Computed values

We ran HSE06 on ordered In0.8Ga0.2P (space group I-4, tetragonal) (under uniaxial strain of -1.5% in the [100] direction) and found that its mean atomic volume is 24.4 Å^3/atom.